r2SCAN+rVV10 predicts that the (1 1 0) surface of Cu2CsBr3 (Cmcm) (terminated by Br over Cs, from the bulk band edges) has a conduction band minimum below the vacuum level of 2.44 eV.